DFT results

GaTaO4 (space group I41md) by r2SCAN => CBM effective mass 0.94 m₀
La2Pd4AlSn (space group P-3m1) by r2SCAN => size of the Al NMR quadrupolar coupling C_Q 13.0 MHz, maximum aluminum nuclear quadrupole resonance (NQR) frequency 3.89 MHz, Sn-site V_zz 7.28 ×10²¹ V/m², quadrupole asymmetry parameter for tin 0.00
C11H9AgCl4N2O2 (space group P21) by HSE06 => computed minimum direct energy gap 3.53 eV, computed band-gap energy (incl. SOC) 3.52 eV
Sr2MgAu (space group Amm2, no. 38) by r2SCAN => ratio of absorption cross-section to particle volume for a small sphere suspended in water at wavelengths of 400 to 700 nm 52 μm²/μm³, ratio of absorption cross-section to particle volume for a small sphere suspended in water at wavelengths of 700 to 1350 nm 5.0 μm²/μm³
Zn7Sb2O12 (space group C2/c) by HSE06 => computed energy band gap 2.61 eV
Rb4TlNi3F12 (space group Im-3m) by r2SCAN+U => average volume of rubidium atoms by Bader partitioning 23.1 Å3, average volume of thallium atoms by Bader partitioning 17.9 Å3, average volume of nickel atoms by Bader partitioning 9.0 Å3, average volume of fluorine atoms by Bader partitioning 13.8 Å3
IrZn2Ga (space group P63/mmc, no. 194) by r2SCAN => single-crystal elastic constant C11 232 GPa, single-crystal elastic constant C12 141 GPa, single-crystal elastic constant C13 98.4 GPa, single-crystal elastic constant C33 183 GPa, single-crystal elastic constant C44 39.3 GPa
K3BaCu7S6 (space group C2/m, no. 12) by r2SCAN with spin–orbit coupling => energy separation of the spin-split valence bands 0.00 meV, VB spin-splitting coefficient α 0.00 eV Å, spin-orbit-induced spin splitting in the conduction band 0.00 meV, spin-splitting strength α in the conduction band 0.00 eV Å
Sn2SbAs (space group R3m, no. 160) by r2SCAN+rVV10 => CIE L* 88, CIELAB a* 1, color parameter b* -1, chroma in the CIE L*a*b* colour space 2
Ba6PtAu2In (space group R3, no. 146) by r2SCAN => N(E_F) including spin-orbit coupling 0.74 per eV per atom
La2Ni4AuSi3 (space group P-4m2) by r2SCAN => enthalpy of formation -0.65 eV atom⁻¹
FeRuPtAl (space group F-43m, no. 216), Ru-99 Moessbauer spectrometry by r2SCAN => isomeric shift of ruthenium referred to Ru metal -0.46 mm/s, Ru quadrupole coupling constant 0.00 mm/s
Zr2Ni4InAl (space group P-3m1) by r2SCAN => enthalpy of formation -0.52 eV atom⁻¹
CrNiIr6 (space group P4/mmm, no. 123) by HSE06 => computed energy band gap 0.00 eV
Li2AgMnCl6 (space group P1, no. 1) by HSE06 => maximum absolute local magnetic moment on Mn (atomic-sphere integration) 4.30 Bohr magnetons, maximum absolute local magnetic moment on Ag (atomic-sphere integration) 0.32 Bohr magnetons
Ac2PuH8 (space group Immm, no. 71) by r2SCAN => magnitude of m_s(Pu) with SOC 4.39 Bohr magnetons
TiNi5Si (space group P4/mmm, no. 123) by r2SCAN => average imaginary part of the interband relative permittivity (800–2500 nm) 33
CaCuSn (space group Pnma, no. 62) by r2SCAN => computed energy band gap 0.00 eV
Mg2Zr2Zn15 (space group R-3m) by r2SCAN => 4d-projected local density of states at the Fermi level per eV per zirconium atom 0.97, 3d-projected local density of states at the Fermi level per eV per zinc atom 0.006
HfRhBi (space group F-43m) by r2SCAN with spin–orbit coupling => r2SCAN band gap with spin-orbit coupling 0.54 eV
Li2PtS2 (space group Immm, no. 71) by r2SCAN with spin–orbit coupling => energy separation of the spin-split valence bands 0.00 meV, VB spin-splitting coefficient α 0.00 eV Å, spin-orbit-induced spin splitting in the conduction band 0.00 meV, spin-splitting strength α in the conduction band 0.00 eV Å
Ca3AgSn (space group Cmcm, no. 63) by r2SCAN => bandwidth of hyperbolic dispersion 0.00 eV, average imaginary part of the interband relative permittivity (800–2500 nm) 30
SrNi2B2 (space group Cmcm) by r2SCAN => electron occupation of the 3d subshell per nickel atom 8.8, band center ε_3d − E_F of occupied Ni states -2.69 eV, electron occupation of the 2p subshell per boron atom 2.9, band center ε_2p − E_F of occupied B states -4.02 eV
Co2Al2Si (space group P-3m1, no. 164) by r2SCAN => unscreened Drude plasma energy 5.01 eV, smallest principal Drude plasma energy ħω_p 4.13 eV, lowest plasmon energy 19.56 eV, solar energy absorption of an opaque layer 50 %, VLT (10 nm film) 38 %, bandwidth of hyperbolic dispersion 0.00 eV